First-principles data

HSE06-D3(BJ)//r2SCAN+rVV10 predicts that the reaction O-Ni(iPr-amd)* + N2H4 → O-Ni(NHNH2)* + HiPr-amd (co-reactant's ligand exchange; following O-H* + Ni(iPr-amd)2 → O-Ni(iPr-amd)* + HiPr-amd; the grafted Ni is bonded to one O and one OH of the surface; iPr-amd = N,N'-diisopropylacetamidinato) on α-cristobalite SiO$_2$(101) with 4.9 Q3 silanols (single Si-OH) per nm² (1.63 nm² slab cell) (remark: r2SCAN+rVV10 missed its lab check on barriers; a higher saddle may lie on the way; a spin crossing wasn't calculated; the path ends above the lowest product, and the step's own rise may be far lower; the reference surface isn't in its lowest form; the reference surface relaxed to a lower form; the surface rearranged as it relaxed) has an energetic span of the reaction path, desorption included (largest rise from any state to a later one) of 2.57 eV.

rev-vdW-DF2//r2SCAN+rVV10 predicts that the ligand transfer F* + SnCl4 → Cl* + SnFCl3, which hands Cl to a top Al atom (originally bonded to 2 O and 2 F) on fluorinated α-Al$_2$O$_3$(0001), θ(F) = 10.2 nm⁻² (lateral cell area of 1.37 nm²) (remark: r2SCAN+rVV10 missed its lab check on barriers; a higher saddle may lie on the way; no saddle was found; the barrier from the intact adsorbed state is unknown; the starting site has a lower form) has an effective barrier including desorption, defined as the largest rise from any state to a later state of 0.86 eV.

r2SCAN+rVV10 on rescaled rev-vdW-DF2 geometries predicts that inward transport of fluorine atoms at the (111)-oriented molybdenum surface (1.9 F/nm², most stable site at depth ≤ 2.15 Å → most stable site at 2.15–4.3 Å depth) (remark: not checked against measurements) has a ZPE-uncorrected overall barrier of 0.74 eV.

HSE06-D3(BJ)//r2SCAN+rVV10 predicts that the ligand transfer F* + Hacac → acac* + HF, which hands acac to a top Al atom (originally bonded to 5 F) on amorphous AlF3 (1.39 nm² cell) (remark: r2SCAN+rVV10 missed its lab check on barriers; a higher saddle may lie on the way; a lower path may exist; one site of one small amorphous model; the barrier may be largely the molecule's release from another site; the product has a lower form) has an effective barrier including desorption, defined as the largest rise from any state to a later state of 2.63 eV.